the gas-phase dissociative electron attachment e⁻ + AsHF → AsH⁻ + F | B2GP-PLYP-D3(BJ)//ωB97X-D3(BJ) (remark: not checked against measurements) | thermochemical threshold energy at 0 K 3.22 eV
gas-phase DEA pathway of ScCl$_3$(NH$_3$) with ScCl$_3$⁻ as the ionic fragment and NH$_3$ as the neutral fragment | B2GP-PLYP-D3(BJ)//ωB97X-D3(BJ) (remark: not checked against measurements) | thermochemical threshold energy at 0 K -0.16 eV